Simulation summary

Rb3Na3CdBr8 in R-3m was studied in r2SCAN+rVV10, where its effective mass of electrons equals 0.48 mₑ.